Calculated properties

crystal, system, theory, remark, result
the aqueous cleavage of the Ge-O bond of Ge(OH)3-OSiH3 (a cluster model of SiGe's oxide) by HF2⁻ with NH4⁺, "3 further explicit waters, etchant at 1 mol/L, its parts already together, associative path", LC-ωPBE-D3(BJ)/SMD//B3LYP-D4, this method missed its lab check; the vibrations don't confirm a saddle, Gibbs free energy barrier at 25 °C (largest rise from the reactants or any preceding minimum) 33.7 kJ mol⁻¹; log10 of the reaction rate per bond in 1/s from the Eyring equation at 25 °C with the preassociated etchant complex at 1 M 6.9
the aqueous cleavage of the Si-H bond of SiH2F-H by OH⁻, "3 further explicit waters, etchant at 1 mol/L, associative path", PBE0-D3(BJ)/SMD//B3LYP-D4, this method missed its lab check, "Gibbs free energy barrier at 25 °C (largest rise from the reactants or any preceding minimum) 48.5 kJ mol⁻¹; log10 k (Eyring, per bond, k in s⁻¹, 25 °C, 1 M etchant) 4.3"
"splitting of the silicon–nitrogen bond of SiF2-NH in the SiF2NH(SiH2NH)2 ring, a molecular model of silicon nitride, through H3O⁺-mediated acid hydrolysis in water", "3 additional explicit H₂O, etchant at 1 mol L⁻¹, alternative pathway (associative) rather than the lowest found", r2SCAN-D4/SMD//B3LYP-D4, "this method missed its lab check; rough, as a constrained structure stands in for a saddle; ωB97M-V's Si-N barriers are far below those from measured etch rates", Gibbs free energy barrier at 25 °C (largest rise from the reactants or any preceding minimum) 64.4 kJ mol⁻¹
the aqueous cleavage of the Si-Si bond of Si(SiH3)2(OH)-SiH3 (a cluster model of silicon) by HF2⁻, "1 further explicit water, etchant at 1 mol/L, associative path", LC-ωPBE-D3(BJ)/SMD//B3LYP-D4, "this method missed its lab check; rough, as its top isn't a saddle; with so few waters the separated reactants lie too high, so the etchant seems too reactive", "Gibbs free energy barrier at 25 °C (largest rise from the reactants or any preceding minimum) 98.9 kJ mol⁻¹; log10 k (Eyring, per bond, k in s⁻¹, 25 °C, 1 M etchant) -4.5"
"aqueous cleavage of the Si-Si bond of Si(OH)-Si at a corner of a ten-atom cage cut from silicon and capped with H, as on a (111) face (a cluster model of silicon) by F⁻", "associative pathway, 3 additional explicit waters, etchant concentration 1 mol/L", ωB97M-V/SMD//B3LYP-D4, this method missed its lab check, "Gibbs free energy barrier at 25 °C (largest rise from the reactants or any preceding minimum) 64.1 kJ mol⁻¹; log10 k (Eyring, per bond, k in s⁻¹, 25 °C, 1 M etchant) 1.6; log_10 of the per-bond second-order Eyring rate constant (M⁻¹ s⁻¹) at 25 °C in the dilute limit 1.6"
aqueous cleavage of the Si-O bond of Si(OSi(OH)3)(OH)2-OSi(OH)3 (a cluster model of SiO2) by HF2⁻, "associative pathway, 3 additional explicit waters, etchant concentration 1 mol/L", ωB97M-V/SMD//B3LYP-D4, this method missed its lab check, "Gibbs free energy barrier at 25 °C (largest rise from the reactants or any preceding minimum) 42.6 kJ mol⁻¹; log10 k (Eyring, per bond, k in s⁻¹, 25 °C, 1 M etchant) 5.3; log_10 of the per-bond second-order Eyring rate constant (M⁻¹ s⁻¹) at 25 °C in the dilute limit 7.7"
cleavage of the Ge–Si bond by H3PO4 in water for the Ge(SiH3)(OH)2-SiH3 cluster model of SiGe, "3 extra explicit H2O, [etchant] = 1 M, direct, adduct-free alternative to the lowest pathway found", ωB97M-V/C-PCM//B3LYP-D4, this method missed its lab check; ωB97M-V's barriers for Ge and SiGe are far above those from measured etch rates, Gibbs free energy barrier at 25 °C (largest rise from the reactants or any preceding minimum) 158.8 kJ mol⁻¹
aqueous cleavage of the Si-H bond of SiH(SiH3)2-H (a cluster model of silicon) by acid hydrolysis with H3O⁺, "explicit solvation by 3 extra waters, 1 molar etchant, direct channel, not via an adduct", LC-ωPBE-D3(BJ)/SMD//B3LYP-D4, "this method missed its lab check; probably too high, as the hydronium must stay beside the bond", "Gibbs free energy barrier at 25 °C (largest rise from the reactants or any preceding minimum) 139.4 kJ mol⁻¹; log10 k (Eyring, per bond, k in s⁻¹, 25 °C, 1 M etchant) -11.6"
hydrolysis of the Si–C bond of SiF3-CH3 (a low-k organosilicate cluster model) in aqueous solution, "in neat water with 4 additional explicit waters, associative route", DLPNO-CCSD(T)/CBS//B3LYP-D4 plus ωB97M-V/SMD solvation, this method missed its lab check, Gibbs free energy barrier at 25 °C (largest rise from the reactants or any preceding minimum) 165.2 kJ mol⁻¹; base-10 logarithm of the per-bond Eyring rate (s⁻¹) in neat water at 25 °C -16.2
Si–C cleavage reaction of Si(CH2SiH3)2(OH)-CH2SiH3 (a cluster modeling SiC or SiCO) with HF in water, "dissociative mechanism, 3 additional explicit waters, etchant concentration 1 mol/L", PBE0-D3(BJ)/SMD//B3LYP-D4, this method missed its lab check, "Gibbs free energy barrier at 25 °C (largest rise from the reactants or any preceding minimum) 145.8 kJ mol⁻¹; log10 k (Eyring, per bond, k in s⁻¹, 25 °C, 1 M etchant) -12.8"
the aqueous cleavage of the Ge-H bond of Ge(GeH3)2(SiH3)-H (a cluster model of SiGe) by OH⁻, "3 further explicit waters, etchant at 1 mol/L, direct path with no adduct", r2SCAN-D4/SMD//B3LYP-D4, this method missed its lab check; ωB97M-V's barriers for Ge and SiGe are far above those from measured etch rates, "Gibbs free energy barrier at 25 °C (largest rise from the reactants or any preceding minimum) 123.1 kJ mol⁻¹; log10 k (Eyring, per bond, k in s⁻¹, 25 °C, 1 M etchant) -8.8"
hydrolysis of the Si–Cl bond in SiH(SiH3)2–Cl (a cluster model of halogen-etched silicon) in aqueous solution, "in neat water with 3 additional explicit waters, associative route", ωB97M-V/C-PCM//B3LYP-D4, "this method missed its lab check; rough, as its top isn't a saddle", Gibbs free energy barrier at 25 °C (largest rise from the reactants or any preceding minimum) 34.7 kJ mol⁻¹; base-10 logarithm of the per-bond Eyring rate (s⁻¹) in neat water at 25 °C 6.7